DFT results

Compound; Space group; System; Theory; Result
SiC; P6_3mc, No. 186; He in an interstitial site at the Si core of the sessile vacancy-type Frank partial, 4H, 1/4[0001] Burgers vector, ⟨11-20⟩ line, (0001) fault, lowest core configuration found, one defect per 12.3 Å of dislocation line; r2SCAN; "nearest-neighbor distance of He in bulk, q = 0 2.01 Å; Löwdin charge of He in the bulk, charge state 0 0.11 e; defect-induced volume change upon relaxation in the bulk, charge 0 3.5 Å^3"
Co; P6_3/mmc, No. 194; He in an interstitial site at an edge ⟨a⟩ dislocation on the prismatic plane, slip vector 1/3⟨11-20⟩, slip plane (1-100), dislocation line parallel to [0001], linear defect density 1 per 8.2 Å; RPBE; "nearest-neighbor distance of He at the dislocation core 2.11 Å; Hirshfeld magnetic moment of He at the dislocation core 0.01 Bohr magnetons; core-centre distance of the minimum-energy site 2.0 Å; excess Voronoi volume of its most stable site in the clean dislocation core 8.6 %"